Computed values

PdAl in P213, native Al interstitial, lowest-energy non-dumbbell interstitial found, in an open site by r2SCAN + dilute-defect thermodynamics with r2SCAN vibrations (remark: not checked against measurements) → log10 of the equilibrium defect concentration per lattice site at 400 °C in the stoichiometric crystal -25.0, log10 c_eq (per lattice site) at 400 °C, Al-rich by 0.2 at.% -20.9, log10 c_eq (per lattice site) at 400 °C, Pd-rich by 0.2 at.% -29.1